1. [Hf(H3SiO4)2(OH)4]2− in water, octahedral, singlet, ligand bound by 2 O, protonated at O ×6; ligand, in any protonation state: silicate: B3LYP-D4/C-PCM with 12 explicit outer waters mean bond length from Hf to the ligand's O 2.125 Å, mean bond length from Hf to hydroxide 2.113 Å, number of hydrogen bonds donated to the outer waters 6, number of hydrogen bonds accepted from the outer waters 11